Compound	Case	Theory	Remark	Result
Mo in place of one Sc atom 2.6 Å below the Sc-terminated ScSi(010) surface	axes c < a < b	RPBE on rescaled rev-vdW-DF2 geometries	the same calculation in rev-vdW-DF2 missed its lab check on pure metals; run without spin, though it may be magnetic	formation energy of substitutional Mo on the Sc site (referenced to the elemental solids) 1.61 eV
one Ti atom filling a single Si vacancy 2.5 Å beneath the Ni/Si-terminated (111) facet of NiSi	axis convention b < a < c	RPBE on rescaled rev-vdW-DF2 geometries	the same calculation in rev-vdW-DF2 missed its lab check on pure metals	formation energy of substitutional Ti on the Si site (referenced to the elemental solids) 0.23 eV; segregation energy E_seg with respect to the same type of site at a depth of 4.9 Å (negative if this site is favoured) -0.27 eV
single Ga dopant replacing a host atom 0.7 Å under the Ru(101̄0) surface	-	rev-vdW-DF2	this method missed its lab check on pure metals	energy change on replacing one ruthenium atom with gallium drawn from gaseous GaH₃ less 3/2 H₂, the removed atom going to solid ruthenium -2.70 eV; segregation energy E_seg with respect to the same type of site at a depth of 4.6 Å (negative if this site is favoured) -1.24 eV
single substitutional Mn impurity in the surface plane of Ir(111)	-	r²SCAN+rVV10 on rescaled rev-vdW-DF2 geometries	the same calculation in rev-vdW-DF2 missed its lab check on pure metals	substitution energy relative to an isolated Mn atom and bulk Ir -4.60 eV; segregation energy E_seg with respect to the same type of site at a depth of 4.4 Å (negative if this site is favoured) -0.26 eV